Simulation summary

We ran DFT-r2SCAN on Pt2Li in Fd-3m, #227 and found that its density of states at the Fermi energy including spin-orbit interaction is 0.41 per eV per atom and its atomization energy per atom with SOC is 4.40 eV per atom.
We ran DFT-r2SCAN on ScPd8Cu2 in C2/m and found that its imaginary dielectric function ε2 (interband only) at 3 eV is 13 and its imaginary dielectric function ε2 (interband only) at 5 eV is 6.2.
When AuTi2C in Cmcm, #63 is calculated with DFT-r2SCAN, the average Bader charge of Ti is 1.58 e, the average Bader charge of Au is -1.10 e and the average Bader charge of C is -2.05 e.
When MgAu8 in I4/mmm is calculated with DFT-r2SCAN, the reflectivity (450 nm) is 42 %, the reflectivity (550 nm) is 66 %, the reflectivity (633 nm) is 86 % and the reflectivity (650 nm) is 87 %.